r2SCAN+U+rVV10 gives Br2FTi (Immm, #71) a hole density-of-states effective mass of 4.5 m_0, a valence-band effective DOS at 300 K of 2.4e+20 cm⁻³ and a VB1–VB2 splitting in the spin channel of the VBM of 0.89 eV. r2SCAN gives Al4FePd3 (P4/mmm, #123) a fractional change in magnetic moment per fractional change in volume of 3.53 and an incompressibility K of 156 GPa. r2SCAN predicts that Bi2MoZr6 (P-62m, #189) has a R at λ = 450 nm of 48 %, a R at λ = 550 nm of 51 %, a R at λ = 633 nm of 54 % and a R at λ = 650 nm of 55 %. r2SCAN predicts that As2BaIr2 (I4/mmm, #139) has a shear modulus of elasticity of 46.6 GPa, a Young's modulus E of 120 GPa, a Poisson ratio of 0.29, a D_calc of 10.4 g/cm3, an incompressibility K of 90.6 GPa and a universal anisotropy index (5G_V/G_R + K_V/K_R − 6) of 1.2.